Simulation summary

An O vacancy with added F (charge 0; spin moment 1 μB; 0.7 Å into the orthorhombic Hf0.5Zr0.5O2 from the interface; nearest its centre are F at 0.0 Å, Hf at 2.1 Å and Zr at 2.1 Å) in a stack of (100)-oriented orthorhombic Hf₀.₅Zr₀.₅O₂ on amorphous SiO₂ was studied in PBEsol on HSE06 geometries (remark: atoms' shifts narrowly missed their lab check; one small model of the interface; the alloy is an ordered stand-in), where its defect-induced initial-state Hf 4f core-level shift for one atom 2.1 Å from the defect center equals 0.51 eV, its defect-induced initial-state Zr 3d core-level shift for one atom 2.1 Å from the defect center equals 0.03 eV, its defect-induced initial-state O 1s core-level shift for one atom 2.5 Å from the defect center equals 0.20 eV, its defect-induced initial-state O 1s core-level shift for one atom 2.6 Å from the defect center equals 0.11 eV, its mean initial-state O 1s core-level shift (CLS) in binding energy due to the defect for 2 atoms at 2.7 Å from its centre equals 0.12 eV and its defect-induced initial-state O 1s core-level shift for one atom 2.8 Å from the defect center equals 0.26 eV.
Within PBEsol on HSE06 geometries, interstitial H (charge -1; 1.1 Å into the orthorhombic HfO2 from the interface; nearest its centre are H at 0.0 Å, Hf at 2.0 Å and Hf at 2.0 Å) in a stack of (100)-oriented orthorhombic HfO₂ on amorphous SiO₂ (remark: atoms' shifts narrowly missed their lab check; one small model of the interface) is found to have a defect-induced initial-state Hf 4f core-level shift for one atom 3.1 Å from the defect center of -0.20 eV, a defect-induced initial-state Si 2p core-level shift for one atom 3.1 Å from the defect center of -0.30 eV, a defect-induced initial-state O 1s core-level shift for one atom 3.6 Å from the defect center of -0.16 eV and a defect-induced initial-state O 1s core-level shift for one atom 3.7 Å from the defect center of -0.26 eV.